First-principles data

Formula	Method	Remark	Result
InTa on amorphous Al2O3	r²SCAN	a learned potential made the glass; this method failed a lab check: effective work function on HfO₂	EWF 4.17 eV
C2/c Y2MoO6(110) on I-42d CuGaS2(103)	r2SCAN+rVV10	-	interfacial work of separation 0.882 J m⁻²; shortest distance across the interface 1.90 angstrom; interfacial dipole -0.808 eV